Calculated properties

Compound & Space group & System & Theory & Remark & Result \\
\hline
Ru & P6$_{3}$/mmc & Ru-site Sb at the energy barrier top for 1/3[$\bar{1}$2$\bar{1}$0] shear on (10$\bar{1}$0) & PBEsol on r2SCAN geometries & not checked against measurements & ΔE$_{seg}$ (site adjacent to the fault plane, nearest position, negative = segregation favored) -0.798 eV; E$_{seg}$ at the most stable site near the fault, negative for binding -0.821 eV \\
CoSi(100) slab with one C atom substituted at the Si site 0.6 Å below its Co/Si-terminated surface & - & C moves off-site on relaxation & rev-vdW-DF2 & this method missed its lab check on pure metals & segregation energy E$_{seg}$ with respect to the same type of site at a depth of 4.4 Å (negative if this site is favoured) -0.73 eV \\
SiC & P6$_{3}$mc & one S atom replacing one Si atom at the (5,3)-type triple Shockley SF on (0001), 4H stacking, Zhdanov indices ordered towards the Si face, total charge 0 e & r2SCAN (VASP) & not checked against measurements; a lower structure may be missing & E$_{seg}$ (site nearest the SF plane vs. bulk k site, negative = bound) -0.142 eV \\
gallium antimonide GaSb & F$\bar{4}$3m & interstitial Li at the (110) antiphase boundary, charge state +1 & HSE06 on r2SCAN geometries (VASP) & not checked against measurements & minimum segregation energy over the fault sites (E$_{seg}$ < 0 when bound) 0.011 eV; E$_{seg}$ at the most stable site near the fault, negative for binding -0.049 eV \\